[rVV10] SnPt3S4Se4 in P2/m: calculated E_gap = 0.16 eV
[HSE06@PBE] WSSe, sheet, +1.2% biaxial strain in its plane: calculated E_gap = 2.18 eV
[r²SCAN] SrPbTi2O6 in P4/mmm, +1% biaxial strain in the (001) plane: calculated E_gap = 2.27 eV [experiment: Pb0.5Sr0.5TiO3 (alloy): optical gap 3.55 eV (film)]
[PBEsol] Hf3TiSe8, 2D sheet (remark: doubtful: the gap is so narrow that the bands may be crossed or inverted): calculated E_gap = 0.02 eV
[PBEsol] B27-TiB, +1.12% shear deformation between [001] and [010]: calculated E_gap = 0.00 eV [experiment: unstrained TiB (Pnma): band gap 0 eV (a metal, no gap)]
[LDA] InGa7P8 in P3m1, +1% biaxial strain in the (0001) plane: calculated E_gap = 0.71 eV
[TPSS] SrCaSnZrO6 in F-43m: calculated E_gap = 4.06 eV
[PBEsol] CaAgO2 in Cmme, uniaxially strained by +1.2% along [001]: calculated E_gap = 0.00 eV